DFT results

According to rVV10, ordered Cd₀.₅Hg₀.₅S (C2) has a highest zone-center phonon frequency of the computed cell of 307.4 1/cm and a mixing enthalpy with respect to P3221 HgS and P3221 CdS of 15.14 meV per atom.